Simulation summary

## Ag2B2SSe3 (P1), P1 order with 42% unlike pairs
HSE results
density: 5.767 g/cm³
mean distance to the nearest neighbour: 2.156 Å
lattice constant a: 5.702 Å
lattice constant b: 6.010 Å
lattice constant c: 9.983 Å

## Ta5Fe4Co (P4/mmm)
OFR2 results
density of states within about 0.2 eV of the Fermi level: 0.695 states/eV per atom
spin polarisation near the Fermi level: 65.37 %
largest spin moment on one atom: 1.379 μB

## Pb2CuInO3S (P4/nmm)
SG4 results
mean electron effective mass: 0.36 m_e

## NbIrCu4 (F-43m)
PET-OMat-S (machine-learned potential) results
bulk modulus: 190 GPa

## Co3Ir2Si5 (C2/m), +1.6% uniaxial strain along [100]
GGA-PBEsol results
volume: 11.9 Å³/atom

## scandium trifluoride (P6_3/mmc)
HSE results
computed smallest direct gap: 7.503 eV
hole mass (harmonic mean over directions): 2.127 m_e

## BaAl2ZrO6 (R32)
rigid-ion Morse (force field) results
remark: without LO-TO splitting
highest zone-center phonon frequency: 866 cm-1

## SnBrI (Pnma), +0.5% biaxial strain in the (001) plane
evGW0@PBEsol results
computed band gap: 3.38 eV

## Pb4CdS4Se (R3m)
HSE results
computed band gap: 1.01 eV

## GaAl3P2Sb2 (Amm2), -2% uniaxial strain along [001]
DD-RSH-CAM results
computed band gap: 1.14 eV

## Pb4Te2SSe (Cm)
sX-LDA results
computed band gap: 1.04 eV

## V2MoSe6 (P-6m2), +1% uniaxial strain along [11-20]
HSE results
largest spin moment on one atom: 1.283 μB

## Ti2CrCN2 (Fmm2), at 12 GPa
r²SCAN results
computed band gap: 0.00 eV

## NbCoCu4 (F-43m), on the lattice of NbIrCu4
r²SCAN results
density of states within about 0.2 eV of the Fermi level: 0.593 states/eV per atom
spin polarisation near the Fermi level: 0.77 %
shear modulus (Hill average): 75.18 GPa
Young's modulus (Hill average): 195.5 GPa
elastic constant C11: 264.4 GPa
elastic constant C12: 112.2 GPa

## MoRu6Co3 (P3m1)
GGA-PBEsol results
density of states within about 0.2 eV of the Fermi level: 1.005 states/eV per atom
spin polarisation near the Fermi level: -7.24 %
largest spin moment on one atom: 1.430 μB

## Ca2ZrSnO6 (Pm)
SevenNet-l3i5 (machine-learned potential) results
bulk modulus: 116 GPa